Computed values

At the BEEF-vdW level, CoCu$_5$Sn$_6$ (R-3) shows a density of states within about 0.4 eV of the Fermi level of 0.456 states/eV per atom.